Simulation summary

* HfO2 (Pca21), aluminum at the hafnium position, charge 0, spin 1/2, about C1 symmetry, nucleus: Hf with 7 O at 2.01 to 2.44 Å, 2.44 Å from the atom with the most spin: DD-PBE0 on HSE06 geometries (remark: a lower, rearranged state exists; the electron may be partly the host's own; the isotropic part lacks core polarization) isotropic component of the ¹⁷⁷Hf hyperfine tensor -9.97 MHz, ¹⁷⁷Hf dipolar HFC A_dip (A∥ = A_iso + 2A_dip) -0.27 MHz